Simulation summary

Crystal	System	Theory	Remark	Result
a-SiO_x with x = 1.5 (simulation cell: Si<sub>44</sub>O<sub>66</sub>)	reaction Si-O + H2O → Si-OH + H-O of one molecule with one Si-O bond, one Si–O–Si linkage of 141° picked for low TS energy, reacting bond 1.64 Å, with 3 O and 1 Si on the attacked Si and 2 Si on the leaving O	PBE0-D3(BJ) on r2SCAN+rVV10 geometries	the glass is a bond-switching model	theoretical supercell bandgap at the Γ point prior to insertion of the molecule 4.58 eV; theoretical supercell band gap at Γ with the unreacted molecule nearby 4.62 eV; theoretical supercell bandgap at the Γ point in the transition state 4.58 eV; theoretical E<sub>g</sub> (supercell, Γ, product state) 4.58 eV
amorphous Al2O3	reaction Al-O + H2 → Al-H + H-O of one molecule with one Al-O bond, at one 1.72 Å bond picked for a low transition state, with the attacked Al bonded to 4 O, and the leaving O to 3 Al at angles of 127° and 148° to the bond	PBE0-D3(BJ) on r2SCAN+rVV10 geometries	a learned potential made the glass; the attacked bond doesn't fully break; a higher saddle may lie on the way	theoretical supercell bandgap at the Γ point in the transition state 5.74 eV
amorphous As2Se3	reaction As-Se + H2O → As-OH + H-Se of one molecule with one As-Se bond, at one 2.43 Å bond picked as typical, with the attacked As bonded to 3 Se, and the leaving Se to 2 As at an angle of 98° to the bond	PBE0-D3(BJ) on r2SCAN+rVV10 geometries	a learned potential made the glass	theoretical supercell bandgap at the Γ point prior to insertion of the molecule 2.40 eV; theoretical supercell band gap at Γ with the unreacted molecule nearby 2.38 eV; theoretical supercell bandgap at the Γ point in the transition state 2.20 eV; theoretical E<sub>g</sub> (supercell, Γ, product state) 2.25 eV
organosilicate glass (SiCOH) with one methyl group to each Si (modelled as Si22C22O33H66)	reaction Si-O + HF → Si-F + H-O of one molecule with one Si-O bond, at one 1.63 Å bond picked for a low transition state, with the attacked Si bonded to 3 O and 1 C, and the leaving O to 2 Si at an angle of 132° to the bond	PBE0-D3(BJ) on r2SCAN+rVV10 geometries	the glass is a bond-switching model	theoretical supercell bandgap at the Γ point prior to insertion of the molecule 7.60 eV; theoretical supercell band gap at Γ with the unreacted molecule nearby 7.60 eV; theoretical E<sub>g</sub> (supercell, Γ, product state) 7.64 eV
Si<sub>28</sub>B<sub>6</sub>P<sub>4</sub>O<sub>75</sub> glass (a borophosphosilicate with Si, B and P in the atomic proportions 14:3:2)	reaction B-O + HF → B-F + H-O of one molecule with one B-O bond, at one 1.35 Å bond chosen for a low-energy saddle point, where the B under attack has 3 O neighbours and the leaving O has 1 B and 1 Si, its other bond lying at 155° to this one	PBE0-D3(BJ) on r2SCAN+rVV10 geometries	the glass is a bond-switching model; the molecule splits at another bond first	theoretical E<sub>g</sub> (supercell, Γ, product state) 7.84 eV
non-crystalline SiO<sub>2</sub>	reaction Si-O + HCl → Si-Cl + H-O of one molecule with one Si-O bond, scission of a representative 1.62 Å bond, with 4 O around the attacked silicon and 2 Si subtending 142° at the leaving oxygen	PBE0-D3(BJ) on r2SCAN+rVV10 geometries	a learned potential made the glass	theoretical supercell bandgap at the Γ point prior to insertion of the molecule 8.30 eV; theoretical supercell band gap at Γ with the unreacted molecule nearby 7.76 eV; theoretical supercell bandgap at the Γ point in the transition state 7.12 eV; theoretical E<sub>g</sub> (supercell, Γ, product state) 7.80 eV
amorphous MgSiO3	reaction Si-O + NH3 → Si-NH2 + H-O of one molecule with one Si-O bond, at one 1.62 Å bond picked as typical, with the attacked Si bonded to 4 O, and the leaving O to 1 Si and 3 Mg at angles of 80°, 128° and 139° to the bond	r2SCAN+rVV10	a learned potential made the glass; the highest of 3 saddles	theoretical supercell bandgap at the Γ point in the transition state 3.66 eV
hydrogenated amorphous SiCN with 39 atomic percent hydrogen (simulated as Si<sub>36</sub>N<sub>22</sub>C<sub>28</sub>H<sub>54</sub>)	reaction Si-N + H2S → Si-SH + H-N of one molecule with one Si-N bond, single representative site, Si-N length 1.73 Å, attacked Si coordination 2 N + 2 C, leaving N coordination 1 H + 2 Si, angles at N of 121 and 123 deg to the bond	PBE0-D3(BJ) on r2SCAN+rVV10 geometries	the glass is a bond-switching model	theoretical supercell bandgap at the Γ point prior to insertion of the molecule 5.67 eV; theoretical supercell band gap at Γ with the unreacted molecule nearby 5.69 eV